Calculated properties

pristine surface of amorphous InGaZnO4, surface Zn atom (bonded to 3 O, and to N of the adsorbate; 1.5 Å below the adsorbate-free surface's top heavy atom; one of 2 alike) beside intact adsorbed SiMe2(NMe2)2, coverage 0.86 per nm²; r2SCAN ΔSCF on r2SCAN+rVV10 geometries (remark: its lab check passed, but had no case like this; one small patch, and a learned potential made the glass; its calibration, in a metal, may not carry over); Zn 2p3/2 core ionization energy (relative to the vacuum level of the surface with no adsorbate, calibrated using one experimental peak): 1027.47 eV